(10-10) Y2NO surface (#166), 9.8 Å film
functional: r2SCAN+D3(BJ)
WF: 3.4 eV

(1 0 0) CaRuRhC2 surface (#119), 11.1 Å film
functional: SOGGA
WF: 4.7 eV